First-principles data

When HfPd5In4 (110) in #123 (9.4 Å slab) is calculated with DFT-PBEsol, the work function Φ is 4.4 eV.

We ran vdW-DF3-opt1 on MoPd2 in #63 and found that its density of states N(E) averaged over approximately EF ± 0.2 eV is 0.573 states/eV per atom.

When CaZn3Ge2 (110) in #12 (7.8 Å slab) is calculated with r2SCAN+SOC, the work function Φ is 3.2 eV.

We ran sX-LDA on the (11-20) surface of MgHgI2 in R-3m (10.2 Å film) and found that its calculated Eg^dir is 2.269 eV.

When CaIrO3-type MgSiO3 (110) (10.3 Å slab) is calculated with DFT-HSE06, the ionisation energy is 7.1 eV.

When MgCo2B2 in I4/mmm is calculated with DFT-r2SCAN, the lattice constant a is 3.435 Å, the lattice constant c is 8.143 Å, the density is 5.660 g/cm^3, the ⟨dNN⟩ is 2.104 Å and the shortest interatomic distance d_min is 1.928 Å.

We ran HSEsol+SOC on a (100) film of AuGeTe4 (about 10 Å thick (on the ordered crystal's own axes), with S for the outermost Te) (remark: doubtful) and found that its density of states N(E) averaged over approximately EF ± 0.2 eV is 0.348 states/eV per atom.

When a W atom occupying a Si lattice site in davemaoite (CaSiO3) in #221 (1/8 substitution) is calculated with r2SCAN+rVV10, the total magnetization of the cell is 2 Bohr magnetons.

We ran SevenNet-0+D3(BJ) (machine-learned potential) on CaAgF4 in #88 and found that its V/N is 14 Å^3/atom.

When Sc3Se (001) in #63 (4.2 Å slab) is calculated with DFT-HSE06 (remark: doubtful: it includes the strain energy of another functional's geometry), the surface formation energy is 1.5 J/m².

When CoCrP2 (010) in #26 (11.5 Å slab) is calculated with DFT-r2SCAN, the surface formation energy is 2.3 J/m².

When Fr2SnI4 (100) in #139 (6.1 Å slab) is calculated with DFT-r2SCAN, the electron affinity χ is 2.9 eV.

We ran MACE-MPA-0 (machine-learned potential) on KZnP (11-20) in #194 (10.1 Å slab) and found that its surface formation energy is 0.5 J/m².

We ran HSE12s on Sr2IrNi in #160 and found that its density of states N(E) averaged over approximately EF ± 0.4 eV is 0.592 states/eV per atom.

We ran DFT-r2SCAN on a (100) film of KLiS (thickness: approx. 13 Å) and found that its electron affinity χ is 1.2 eV.

We ran DFT-r2SCAN on a Ge atom occupying a Ga lattice site in RuIr6Ga in #123 (1/4 substitution) and found that its lattice constant a is 3.834 Å, its lattice constant c is 7.686 Å, its average of the 12 shortest interatomic distances from the doping site is 2.732 Å and its atomic volume change ΔΩ/Ω0 is 0.071 %.

We ran DFT-HSE06 on a neutral missing Sb atom in AuAgSb in #216 (supercell of 24 atoms) and found that its density of states N(E) averaged over approximately EF ± 0.4 eV is 0.324 states/eV per atom.

We ran DFT-r2SCAN on an Al atom occupying a Mg lattice site (next to 2 Ag, 1 Au, 5 La and 4 Mg) in Mg4La2AuAg in #38 (1/16 substitution) and found that its substitutional energy is -0.2 eV.

When an Au atom occupying a Cu lattice site in Hf4RhCu in #123 (1/4 substitution) is calculated with DFT (LDA) (remark: doubtful: it includes the strain energy of another functional's geometry), the substitutional energy is -0.9 eV.

We ran DFT-r2SCAN on Mg3RuPd2Sn3 in #189 and found that its V/N is 19 Å^3/atom.

We ran DFT-r2SCAN on a neutral O vacancy (site 2 of 2) in Sc2PbZrO6 in R3 (30-atom cell) and found that its calculated width of the largest electronic gap close to EF is 1.859 eV and its calculated occupied-unoccupied gap is 1.034 eV.

When MgAc2O4 in #139 is calculated with MACE-MPA-0 (machine-learned potential), the V/N is 15 Å^3/atom.

When MnRu5Al4 (110) in #123 (6.3 Å slab) is calculated with DFT (LDA), the calculated VBM–CBM gap is 0.0 eV.

We ran DFT (LDA) on Ag3TeSe2SF in Cm (remark: doubtful: it includes the strain energy of another functional's geometry) and found that its formation energy from the elements is -0.2 eV per atom.

When IrPt8 (001) in #139 (3.9 Å slab) is calculated with PET-MAD-S 1.6 (machine-learned potential), the surface formation energy is 2.1 J/m².

We ran DFT-r2SCAN on an As atom occupying an O lattice site (next to 1 Mo) in CuMoO4-III (1/16 substitution) (remark: not the ground state; doubtful: two programs disagree under PBEsol) and found that its total magnetization of the cell is 1 Bohr magnetons and its highest spin moment of any atom is 0.319 Bohr magnetons.

When Ti4FeNi in #123 is calculated with EAM (force field), the bulk modulus B is 122 GPa.

When La4CoBi2 in Cmmm is calculated with DFT-PBEsol, the elastic Debye temperature θD is 178.1 K.

We ran B3LYP on Cs12Pt6CP11 in P1 and found that its calculated width of the largest electronic gap close to EF is 1.190 eV, its calculated occupied-unoccupied gap is 1.190 eV and its highest spin moment of any atom is 0.225 Bohr magnetons.

When Ni7Cu3 (100) in #12 (12.3 Å slab) is calculated with DFT-HSE06 (remark: doubtful), the work function Φ is 4.1 eV.

We ran DFT-r2SCAN on a neutral missing O atom (next to 2 Ni and 1 U) in UNiO4 in #74 (supercell of 24 atoms) and found that its calculated width of the largest electronic gap close to EF is 0.594 eV and its calculated occupied-unoccupied gap is 0.237 eV.

We ran DFT-r2SCAN on a neutral missing Ru atom in NaSr2RuO6 in #14 (supercell of 40 atoms) (remark: doubtful) and found that its highest spin moment of any atom is 0.819 Bohr magnetons.